amorphous In-Ga-O with In:Ga = 2:1, In atom (bonded to 5 O at 2.07 to 2.43 Å), pristine structure from quench run 1
functional: r²SCAN with semicore states
remark: such values missed their lab check, which had only other elements; a learned potential made the glass
C_Q(¹¹⁵In): -218 MHz